Within GGA-PBEsol, ordered TiSi0.5Ge0.5 (C2/m) is found to have an E_form of -0.57 eV atom⁻¹. Within B3LYP, ordered Cd0.75Hg0.25Se (Pm) is found to have a computed VBM–CBM gap of 1.18 eV. Within HSE06@PBE, rutile GeO2 (P42/mnm) is found to have a computed VBM–CBM gap of 2.96 eV. When it is measured, the band gap is 4.6 eV (rutile). Within GGA-PBE, In2GaAlSb4 (Cm) (+3% biaxial strain in the (001) plane) is found to have a V/N of 34.4 Å³ per atom.